[r²SCAN+rVV10] Ca-Si codoped zincblende AlN with 4.17% and 4.17% of the cations replaced, respectively, cell and ions relaxed to zero stress, single Al44Ca2Si2N48 SQS cell: volume/cation = 21.17 Å^3
[r²SCAN+rVV10] wurtzite Al0.83Sc0.17N with compensating vacancies on 2.08% of the cation sites and compensating vacancies on 2.08% of the N sites, stress-free, one quasi-random Al39Sc8N47 cell, uniform polarization reversal through the layered hexagonal structure: V/N_cation at the transition state = 20.77 Å^3, saddle-point c/a ratio = 1.295, computed electronic band gap (at the transition state) = 1.5 eV
[r²SCAN+rVV10] wurtzite-type Al0.83Sc0.17N with indium substituted on 16.7% of the cation sites, cell and ions relaxed to zero stress, single Al32Sc8In8N48 SQS cell: volume/cation = 23.43 Å^3, axial ratio = 1.586, average internal cell parameter u, in units of c = 0.3846
[r²SCAN+rVV10] antipolar orthorhombic (Pbca) HfO2 with La on 12.5% of the cation sites and W on 6.25% of the cation sites, stress-free, one quasi-random Hf26La4W2O64 cell: volume/cation = 34.37 Å^3